DFT results

At the HSE06 on r²SCAN+rVV10 geometries level, a freestanding (011)-oriented HfO2 thin film 8 cation layers thick, cut from the ferroelectric orthorhombic Pca2_1 phase (polar axis c, at -3% biaxial strain, with 1 × (OH⁻ added on the positive face and H⁺ added on the negative face) per 35 Å² cell) (remark: not checked against measurements; it may have no barrier to the lower form; sensitive to the arrangement of H; only metastable; the k-mesh can miss a band edge) shows an ionisation energy (polarization's positive face) of 7.58 eV, an ionisation energy (polarization's negative face) of 6.76 eV, an electron affinity (polarization's positive face) of 2.15 eV, an electron affinity (polarization's negative face) of 1.32 eV and a calculated band gap (counting any surface states) of 5.4 eV. According to r²SCAN+rVV10, a T-phase (P42/nmc) Hf0.5Zr0.5O2 (001) film with 6 layers of metal ions and vacuum on both sides (indexed on a 3.6 × 3.6 × 5.2 Å cell, Hf and Zr in alternate planes, at +1.5% biaxial strain, bare, held to its symmetry) (remark: not checked against measurements; keeps its phase only while its symmetry is held; the k-mesh can miss a band edge) has an ionisation energy (mean of both faces) of 7.42 eV, an electron affinity (mean of both faces) of 3.48 eV and a calculated band gap (counting any surface states) of 3.9 eV. At the r²SCAN+rVV10 level, a free-standing (111) film of 5 cation layers cut from monoclinic (P21/c) ZrO2 (with 2 × (O replaced by NH) on each face per 49 Å² cell) (remark: the same calculation in HSE06 missed its lab check; sensitive to the arrangement of H; the k-mesh can miss a band edge) shows an ionisation energy (from the bulk band edge, mean of both faces) of 6.29 eV.